Simulation summary

| crystal | space group | system | theory | remark | smallest-magnitude principal value of the ⁵⁹Co hyperfine tensor [MHz] | ⁵⁹Co principal A value (middle by magnitude) [MHz] | ⁵⁹Co principal hyperfine coupling constant of largest magnitude [MHz] | core contribution to the ⁵⁹Co Fermi-contact hyperfine constant [MHz] |
|---|---|---|---|---|---|---|---|---|
| tetragonal SrTiO3 | I4/mcm, #140 | Co-on-Ti substitution, charge -1, spin 2, about C1 symmetry, nucleus: Co with 6 O at 1.85 to 2.03 Å, part of the defect and with the most spin | hybrid DFT (HSE06) | transition-metal guests' couplings missed their lab check; the ground state is unsure; some of the distortion may be the host's own; the orbital term is left out, and may be large | -66.7 | -205 | -206 | -207 |